Q: What does r2SCAN on r2SCAN+rVV10 geometries give for a freestanding (100)-oriented antipolar Pbca ZrO$_2$ thin film with a thickness of 6 cation layers (indexing cell 10.1 Å × 5.3 Å × 5.1 Å, O-to-NH substitution density of 1 per 27 Å² per side) (remark: not checked against measurements)?
A: The surface energy (mean of both faces, relative to the crystal and free NH3 and H2O at 0 K) is 2.62 J/m^2, the relative energy (references: monoclinic P21/c bulk, free NH$_3$ and free H$_2$O, 0 K) is 770.0 meV per cation, the total energy of the corresponding bulk phase relative to the bulk m-phase (P21/c) is 39.8 meV per cation and the E$_{sub}$ per O replaced by NH (referenced to the clean slab, NH$_3$ consumed, H$_2$O formed, negative if favored) is 1.244 eV.

Q: What does HSE06 on r2SCAN+rVV10 geometries give for a free-standing α-Al$_2$O$_3$(11$\bar{2}$0) slab (corundum, R$\bar{3}$c) with 2 cation layers (indices defined for lattice constants 4.8, 4.8, 13.0 Å, nothing adsorbed) (remark: not checked against measurements; it may have no barrier to the lower form; only metastable)?
A: The surface energy (mean of both faces) is 2.02 J/m^2, the energy relative to the bulk α (corundum, R-3c) phase is 1118.0 meV per cation and the abs. face-to-face vacuum-level offset is 0.00 eV.

Q: What does HSE06 on r2SCAN+rVV10 geometries give for a freestanding (100)-oriented antipolar Pbca Hf$_{0.5}$Zr$_{0.5}$O$_2$ thin film with a thickness of 6 cation layers (orientation given for a 10.0 Å × 5.2 Å × 5.1 Å cell, alternating hafnium and zirconium planes, 2×1 lateral cell, bare surfaces) (remark: not checked against measurements)?
A: The surface energy (mean of both faces) is 1.65 J/m^2, the energy with respect to the bulk monoclinic (P21/c) phase is 510.4 meV per cation, the total energy of the corresponding bulk phase relative to the bulk m-phase (P21/c) is 55.4 meV per cation and the abs. face-to-face vacuum-level offset is 0.00 eV.

Task: estimate the LDA on r2SCAN+rVV10 geometries result for an unsupported ($\bar{1}$11) nanosheet comprising 5 cationic layers of m-HfO$_2$ (P21/c) (Cl substituted for O at 2 Cl per O, 1 O replaced per 44 Å² on each face) (remark: not checked against measurements).
Answer: surface energy (mean of both faces, relative to the crystal and free HCl and H2O at 0 K) 0.56 J/m^2, relative energy (references: monoclinic P21/c bulk, free HCl and free H$_2$O, 0 K) 152.2 meV per cation, reaction energy ΔE$_r$ of the pristine film with HCl, releasing H$_2$O, per O replaced by 2 Cl (negative if favourable) -2.275 eV and abs. face-to-face vacuum-level offset 0.00 eV